Simulation summary

| Formula | Case | Functional | Remark | Result |
|---|---|---|---|---|
| free-standing HfO₂ slab (parent phase: polar orthorhombic Pca21, orientation: (100), cation layers: 8) | polar axis along c, in-plane lattice parameters relaxed, areas refer to the as-cut cell, clean surfaces | one-shot HSE06 on r²SCAN+rVV10 orbitals and geometries | not checked against measurements; the k-mesh can miss a band edge | E_vac − E_VBM averaged over both surfaces 8.82 eV; χ (mean of both faces) 2.94 eV; theoretical Eg (counting any surface states) 5.88 eV |
| free-standing ZrO₂ slab (parent phase: polar orthorhombic Pca21, orientation: (110), cation layers: 8) | biaxially strained by +1.5%, bare surfaces, polar axis [001] | one-shot HSE06 on r²SCAN+rVV10 orbitals and geometries | this method missed its lab check; the k-mesh can miss a band edge | bulk-referenced ionization potential (average of the two surfaces) 6.86 eV |
| slab model of the monoclinic Hf₀.₅Zr₀.₅O₂ (110) surface (P21/c, free-standing, 6 cation layers) | bare, with alternating planes of hafnium and zirconium | r²SCAN+rVV10 | not checked against measurements; the k-mesh can miss a band edge | E_vac − E_VBM averaged over both surfaces 6.00 eV; χ (mean of both faces) 1.83 eV; theoretical Eg (counting any surface states) 4.18 eV |